Compound & Symmetry & Case & Theory & Remark & Surface energy γ [J m⁻²] \\
\hline
Cu4KS3 & P4/mmm & (001) surface plane & r²SCAN & - & 0.37 \\
Mo5B3 & I4/mcm & (213) surface plane & r²SCAN & - & 3.01 \\
NbTe16Se7O56 & Cm & (20-1) surface plane & r²SCAN+rVV10 & - & 0.37 \\
Pt3Mg2Ca & P6/mmm & (0001) surface plane & r²SCAN & perhaps lowered by a distortion & 1.15 \\
uranium dodecaboride (UB12) & Fm-3m & (211) surface plane & r²SCAN & - & 3.22 \\
Mo3Ca2O8 & P-1 & (01-1) surface plane & r²SCAN+U+rVV10 & - & 1.07 \\
BiMn2O5 & Pbam & (100) surface & r²SCAN & - & 0.80 \\
ordered Ba1.5Sr0.5CaWO6 & P1 & (121) surface plane & r²SCAN & - & 1.16 \\
CoZr3 & P-3m1 & (01-13) surface plane & r²SCAN & - & 1.49 \\
CuRu4Ta3 & Pmmm & (001) surface plane & r²SCAN & - & 2.45 \\
beta1-InMg3 & - & (10-11) surface plane & r²SCAN+rVV10 & - & 0.72 \\
cubic spinel trigermanium tetranitride & - & (310) surface plane & r²SCAN & - & 2.00 \\
Bi2PbBa7O2 & I4/mmm & (001) surface plane & r²SCAN & - & 0.34 \\
La5Sb3 & P6_3/mcm & (11-22) surface plane & r²SCAN+rVV10 & - & 0.94 \\
OsSb & P6_3/mmc & (10-10) surface plane & r²SCAN & - & 1.10 \\
Ti3PtC & Cmcm & (011) surface & r²SCAN & - & 2.10 \\
GeSCl2 & Pnna & (001) surface plane & r²SCAN & - & 0.01 \\
LiTa5Ru6 & Immm & (101) surface & r²SCAN & - & 2.60 \\
Sc9Al3O2 & P-3m1 & (02-21) surface & r²SCAN+rVV10 & - & 1.48 \\
ZnNi3Ca3 & Cmcm & (041) surface plane, no spin & r²SCAN+rVV10 & - & 0.99 \\
C40 niobium disilicide & - & (22-43) surface plane & r²SCAN & - & 2.16 \\
TaB & Cmcm & (010) surface & r²SCAN+rVV10 & - & 3.74 \\
Er6CoTe2 & Amm2 & (011) surface, no spin & GGA-PBEsol & - & 0.81 \\
Rh3Ni2La & P6/mmm & (21-31) surface plane, no spin & r²SCAN & - & 2.01 \\
PdLaSb2 & P4/nmm & (112) surface plane & r²SCAN+rVV10 & - & 1.00 \\
Cu2CdSiS4 & Pmn21 & (110) surface & r²SCAN & - & 0.33 \\
OsLaGe3 & I4mm & (105) surface plane & r²SCAN & - & 1.34 \\
MnTmGe & Pnma & (210) surface plane & r²SCAN & - & 1.29 \\
Hf5CaRa4O15 & R-3m & (12-35) surface plane & r²SCAN & - & 1.44 \\
Al3BaSi & I4mm & (001) surface plane & r²SCAN & - & 0.72 \\
Sr3LaC2N4F5 & Cm & (22-1) surface plane & r²SCAN+rVV10 & - & 0.88 \\
half-Heusler SnGaLi & F-43m & (331) surface plane & r²SCAN+rVV10 & - & 0.95 \\